| Formula | Case | Method | Remark | Result |
|---|---|---|---|---|
| clean Ru(0001) surface | reaction Ru(tmm)(CO)3 → C7H5O3Ru* + H* (by C-H scission; Ru(tmm)(CO)3 = tricarbonyl(trimethylenemethane)ruthenium) at a full inhibitor layer of trimethylamine (bound by NMe3 → C3H8N* + ½ H2; 3.2 per nm²), in-plane cell area 1.57 nm², pressure of the gas 10 Pa | transition-state theory on rev-vdW-DF2//r2SCAN+rVV10 | not checked against measurements; with estimated vibrations | Arrhenius activation energy of the reaction from the adsorbed state at 250 °C 1.25 eV; log k (base 10, k in s⁻¹) for the surface reaction from the adsorbed state at 250 °C 0.4; log10 of the rate constant of the reverse reaction in s⁻¹ at 250 °C 8.2; log10 of the reactive uptake coefficient at 250 °C -12.7 |
| amorphous Al₂O₃ with 7.2×10¹⁴ OH/cm² | reaction O-H* + MoO2Cl2 → O-MoO2Cl* + HCl at a full inhibitor layer of butylamine (bound by BuNH2 + OH* → C4H10N* + H2O; 3.6 per nm²), in-plane cell area 1.11 nm², pressure of the gas 10 Pa | transition-state theory on optB88-vdW//r2SCAN+rVV10 | not checked against measurements; an unconfirmed saddle; one patch of a glass that a learned potential made; the slab has a lower form; with estimated vibrations | Arrhenius activation energy of the reaction from the adsorbed state at 400 °C 0.69 eV; log k (base 10, k in s⁻¹) for the surface reaction from the adsorbed state at 400 °C 8.0; log10 of the rate constant of the reverse reaction in s⁻¹ at 400 °C 11.7; log10 of the reactive uptake coefficient at 400 °C -2.4 |
| amorphous SiO₂ with 4.1×10¹⁴ OH/cm² | reaction O-H* + GaMe3 → O-GaMe2* + CH4 (GaMe3 = trimethylgallium), in-plane cell area 1.45 nm², pressure of the gas 10 Pa | transition-state theory on rev-vdW-DF2//r2SCAN+rVV10 | this method missed its lab check on sticking probabilities; one patch of a glass that a learned potential made; the slab has a lower form | Arrhenius activation energy of the reaction from the adsorbed state at 250 °C 0.13 eV; log k (base 10, k in s⁻¹) for the surface reaction from the adsorbed state at 250 °C 11.5; log10 of the rate constant of the reverse reaction in s⁻¹ at 250 °C -1.4; log10 of the reactive uptake coefficient at 250 °C -2.1 |
| amorphous Si₃N₄ with 4.3 NH₂ and 4.3 NH per 100 Å² of surface | reaction N-H* + Ta(NtBu)(NMe2)3 → N-Ta(NtBu)(NMe2)2* + HNMe2 (Ta(NtBu)(NMe2)3 = (tert-butylimido)tris(dimethylamido)tantalum), in-plane cell area 1.16 nm², pressure of the gas 10 Pa | transition-state theory on HSE06-D3(BJ)//r2SCAN+rVV10 | r2SCAN+rVV10 missed its lab check on sticking probabilities; crowded by its periodic images; its edge-sharing tetrahedra may be unusually reactive; one patch of a glass that a learned potential made; the slab has a lower form | Arrhenius activation energy of the reaction from the adsorbed state at 250 °C 0.47 eV; log k (base 10, k in s⁻¹) for the surface reaction from the adsorbed state at 250 °C 6.6; log10 of the rate constant of the reverse reaction in s⁻¹ at 250 °C 6.3; log10 of the reactive uptake coefficient at 250 °C -1.3 |
| bare TiN(100) surface | reaction Hhfac → hfac* + H* (by O-H scission, with the H going to the surface's N; Hhfac = hexafluoroacetylacetone (enol)), in-plane cell area 1.16 nm², pressure of the gas 10 Pa | transition-state theory on r2SCAN+rVV10 | this method missed its lab check on sticking probabilities | Arrhenius activation energy of the reaction from the adsorbed state at 250 °C 0.55 eV; log10 of the frequency factor for reaction of the adsorbed molecule in s⁻¹ at 250 °C 11.9; log k (base 10, k in s⁻¹) for the surface reaction from the adsorbed state at 250 °C 6.6; log10 of the rate constant of the reverse reaction in s⁻¹ at 250 °C 10.6; log10 of forward reaction events per site per second at 250 °C, disregarding the reverse reaction 4.2 |
| clean W(110) surface | reaction benzotriazole → C6H4N3* + H* (by C-H scission), in-plane cell area 1.13 nm², pressure of the gas 10 Pa | transition-state theory on r2SCAN+rVV10 | this method missed its lab check on sticking probabilities; with estimated vibrations | Arrhenius activation energy of the reaction from the adsorbed state at 250 °C 0.62 eV; log10 of the frequency factor for reaction of the adsorbed molecule in s⁻¹ at 250 °C 13.3; log k (base 10, k in s⁻¹) for the surface reaction from the adsorbed state at 250 °C 7.3; log10 of the rate constant of the reverse reaction in s⁻¹ at 250 °C 2.3; log10 of the reactive uptake coefficient at 250 °C 0.0 |
| clean Cu(111) surface | reaction HfCp(NMe2)3 → C11H22HfN3* + H* (by C-H scission; HfCp(NMe2)3 = (cyclopentadienyl)tris(dimethylamido)hafnium) at a full inhibitor layer of 1,2,4-triazole (bound by triazole → C2H2N3* + ½ H2; 5.4 per nm²), less one molecule per cell,, in-plane cell area 1.48 nm², pressure of the gas 10 Pa | transition-state theory on rev-vdW-DF2//r2SCAN+rVV10 | not checked against measurements; the inhibitors move aside, over an unknown barrier; with estimated vibrations | Arrhenius activation energy of the reaction from the adsorbed state at 250 °C 0.77 eV; log k (base 10, k in s⁻¹) for the surface reaction from the adsorbed state at 250 °C 5.7; log10 of the rate constant of the reverse reaction in s⁻¹ at 250 °C 5.4; log10 of the reactive uptake coefficient at 250 °C -2.5 |
| Cl-passivated Si(100)-2×1 with each dimer atom bonded to one Cl | reaction HfCl4 → HfCl4 (which only trades Cl with the surface, and is left with no bond to it), in-plane cell area 1.18 nm², pressure of the gas 10 Pa | transition-state theory on optB88-vdW//r2SCAN+rVV10 | r2SCAN+rVV10 missed its lab check on sticking probabilities | Arrhenius activation energy of the reaction from the adsorbed state at 250 °C 0.80 eV; log k (base 10, k in s⁻¹) for the surface reaction from the adsorbed state at 250 °C 3.5; log10 of forward reaction events per site per second at 250 °C, disregarding the reverse reaction -5.3 |
| amorphous WO3 with 4.1 OH per nm² (a model of tungsten's native oxide) | reaction O-H* + MoO2Br2 → O-MoO2Br* + HBr, 1.46 nm² cell, gas at 10 Pa | transition-state theory on HSE06-D3(BJ)//r2SCAN+rVV10 | r2SCAN+rVV10 missed its lab check on sticking probabilities; one patch of a glass that a learned potential made | Arrhenius activation energy of the reaction from the adsorbed state at 250 °C 0.43 eV; log k (base 10, k in s⁻¹) for the surface reaction from the adsorbed state at 250 °C 8.0; log10 of the rate constant of the reverse reaction in s⁻¹ at 250 °C 9.6; log10 of the reactive uptake coefficient at 250 °C -3.3 |
| amorphous HfO₂ with 6.7×10¹⁴ OH/cm² | reaction O-H* + PH2(tBu) → O-PH(tBu)* + H2 (PH2(tBu) = (tert-butyl)phosphine), in-plane cell area 1.19 nm², pressure of the gas 10 Pa | transition-state theory on optB88-vdW//r2SCAN+rVV10 | r2SCAN+rVV10 missed its lab check on sticking probabilities; one patch of a glass that a learned potential made; other bonds change too; with estimated vibrations | Arrhenius activation energy of the reaction from the adsorbed state at 250 °C 2.15 eV; log k (base 10, k in s⁻¹) for the surface reaction from the adsorbed state at 250 °C -9.1; log10 of the rate constant of the reverse reaction in s⁻¹ at 250 °C 7.2; log10 of the reactive uptake coefficient at 250 °C -16.8 |